DFT results

At the PBE0-D3(BJ)//ωB97X-D3(BJ) level, the gas-phase dissociative ionization e⁻ + Ta(NMe2)2 → Ta(NMe2) + NMe2⁺ + 2 e⁻ (remark: not checked against measurements; a ground state's spin is unsure; the ion is taken intact, though it has a lower isomer) shows a 0 K thermochemical threshold energy of 12.52 eV.